Computed values

Crystal; Symmetry; Case; Theory; Remark; Result
B3 AlP; -; +2% biaxial strain in the (001) plane, other dimensions held; GGA-PBEsol; -; "mean distance to the nearest neighbour 2.400 Å; shortest distance from P to its first shell of neighbours 2.400 Å; longest distance from P to its first shell of neighbours 2.400 Å"
Cd2AlNbS6; R3; +1.5% biaxial strain in the (11-20) plane, other dimensions held; GGA-PBE; -; "mean distance to the nearest neighbour 2.424 Å; shortest distance from Al to its first shell of neighbours 2.405 Å; longest distance from Al to its first shell of neighbours 2.509 Å"
monoclinic ZrO2; -; +1.6% biaxial strain in the (100) plane, other dimensions held; GGA-PBE; -; "mean distance to the nearest neighbour 2.103 Å; shortest distance from Zr to its first shell of neighbours 2.070 Å; longest distance from Zr to its first shell of neighbours 2.383 Å"
Ag4Pd; Ccce, #68; on the lattice of Ag4In; GGA-PBE; -; "mean distance to the nearest neighbour 2.779 Å; mean distance from the Pd site to its 4 nearest neighbours 2.779 Å"
Ge2N2O; Cmc21, #36; -0.8% biaxial strain in the (001) plane; GGA-PBEsol; doubtful; "mean distance to the nearest neighbour 1.788 Å; shortest distance from Ge to its first shell of neighbours 1.764 Å; longest distance from Ge to its first shell of neighbours 1.833 Å"
Rb2MnTe2; Ibam, #72; -2.25% biaxial strain in the (001) plane, other dimensions held; GGA-PBEsol; -; "mean distance to the nearest neighbour 3.047 Å; shortest distance from Te to its first shell of neighbours 2.705 Å; longest distance from Te to its first shell of neighbours 2.705 Å"
TaS2; -; freestanding sheet, on the lattice of HfS2; GGA-PBEsol; -; "mean distance to the nearest neighbour 2.514 Å; height between the outermost atoms 2.827 Å; mean distance from the Ta site to its 6 nearest neighbours 2.514 Å"
TiC; Fm-3m; on the lattice of HfC; GGA-PBE; -; "mean distance to the nearest neighbour 2.326 Å; mean distance from the Ti site to its 6 nearest neighbours 2.326 Å"